- Li11Bi2I5 (R3m): r2SCAN+rVV10 ΔEf -1.0 eV atom⁻¹
- RbTaS3 (Cmc21): r2SCAN ΔEf -1.3 eV atom⁻¹